Task: estimate the PBE result for L21 CrFe₂Al (remark: doubtful: the cell isn't fully relaxed).
Answer: total magnetic moment per atom 0.25 μB/atom
When it is measured, the saturation moment per atom is 0.417 μB (L2_1).